Simulation summary

crystal, symmetry, case, method, remark, result
"S-covered ZrN(100) at a coverage of 2.4 S atoms/nm², starting from the clean surface", -, in-plane supercell area: 0.84 nm2, rev-vdW-DF2//r2SCAN+rVV10, -, work function 4.95 eV; change in work function from the unmodified surface 2.23 eV
gas-phase ion-pair formation e⁻ + Co(acac)(CO) → Co(acac)⁻ + CO⁺ + e⁻, -, acac: acetylacetonato, PBE0-D3(BJ)//ωB97X-D3(BJ), not checked against measurements, thermochemical threshold energy at 0 K 15.47 eV
"TiN(111), with a full layer of NH in the places of the next N", -, "reaction N-H* + Zr(NMe2)4 → N-Zr(NMe2)3* + HNMe2 (first ligand exchange), 0.93 nm² cell", r2SCAN+rVV10, this method missed its lab check on barriers; a higher saddle may lie on the way; crowded by its periodic images, "activation barrier (from the adsorbed state) 0.45 eV; transition-state energy (relative to the separated reactants) -0.53 eV; reverse barrier (from the adsorbed products) 0.71 eV; overall barrier (largest rise from any state to a later one, desorption included) 0.45 eV"
h-boron nitride, "P63/mmc, no. 194", "C–C complex (CN–CB), at the measured lattice, charge +1, spin 1/2, about C2v symmetry, nucleus: N with 1 C at 1.36 Å and 2 B at 1.48 to 1.51 Å, 2.41 Å from the atom with the most spin, mean of 2 alike", HSE06 hybrid DFT, -, principal ¹⁴N hyperfine value (smallest in size) -0.73 MHz; principal ¹⁴N hyperfine value (middle in size) -1.23 MHz; principal ¹⁴N hyperfine value (largest in size) 10.8 MHz; core-polarization part of the isotropic ¹⁴N hyperfine coupling -4.04 MHz
"aqueous-phase reaction of HF, aided by H3O⁺, with the silicon nitride model compound Si(OH)3-NHSi(NH2)3 to break the Si–N bond", -, "3 extra explicit H2O, [preassociated etchant] = 1 M, associative mechanism", PBE0-D3(BJ)/SMD//B3LYP-D4, this method missed its lab check; ωB97M-V's Si-N barriers are far below those from measured etch rates, "Gibbs energy barrier at 25 °C (largest rise from the reactants or any minimum reached first) 42.1 kJ/mol; log10 of the Eyring rate per bond in s⁻¹ (25 °C, 1 mol/L of preassociated etchant) 5.4"
a-La2Si2O7, -, "reaction Si-O + HBr → Si-Br + H-O of one molecule with one Si-O bond, attack on Si bonded to 4 O, cleaving one typical 1.66 Å bond to O that bridges 2 Si at 118°", r2SCAN on r2SCAN+rVV10 geometries, "barely checked against measurements; a learned potential made the glass; other bonds change too; probably about 0.2 eV too low, to judge by coupled cluster on molecules; the search is unsure in glasses with a metal; the highest of 3 saddles; includes the molecule's move from another atom, where it may react more easily; next to no barrier is left with zero-point energy; a higher saddle may lie on the way", activation barrier (from the molecule's lowest state beside the bond) 0.01 eV
3-atom Sb cluster on bare C54-TiSi2(001), -, "lowest energy found, reactions with the surface allowed", RPBE, "the same calculation in r2SCAN+rVV10 missed its lab check; it reacts with the surface, and a lower structure may well be missing; the thin slab distorts; the surface is metastable, as it has a lower form", binding energy per atom against isolated adatoms (positive if bound) -0.32 eV; binding energy per atom against free atoms (positive if bound) 3.09 eV
GaSb(110) surface without adsorbates, -, "reaction Zn(CH3)2(g) → ZnCH3* + CH3* (dissociative adsorption; ZnCH3 goes to the Sb atom and CH3 to the Ga atom) at two bonded surface atoms (bare Ga and bare Sb), 1.58 nm² simulation cell", r2SCAN+rVV10, this method missed its lab check on barriers, activation barrier (from the adsorbed state) 0.21 eV; transition-state energy (relative to the separated reactants) -0.48 eV; reverse barrier 0.71 eV; overall barrier (largest rise from any state to a later one) 0.21 eV